{"compound": "rutile-type SiO2", "system": "rhenium atom occupying a silicon lattice site, 1 in 16", "method": "PBEsol+SOC", "remark": "doubtful: the moment doesn't fit the electron count, so bands are partly filled on this k-mesh", "total spin moment per cell [μB]": 0.752, "highest spin magnetic moment among all atomic sites [μB]": 0.560, "largest orbital moment magnitude on any atom [μB]": 0.028}
{"compound": "ScRu2RhGa4", "space_group": "R-3m", "system": "Ge substituting for Ga (next to 6 Ga, 3 Rh, 4 Ru and 1 Sc), 1 in 16", "method": "r2SCAN+D3(BJ)-ATM", "ΔE_sub [eV]": 0.47}
{"compound": "ZnSiO3", "space_group": "R3m", "system": "(11-20) surface, 6.3 Å film", "method": "DFT-PBEsol", "E_vac − E_CBM [eV]": 3.74}
{"compound": "PdCuAl2", "space_group": "No. 123", "system": "neutral copper vacancy, 32-atom cell, from the pure elements", "method": "TM", "formation energy [eV]": 0.72}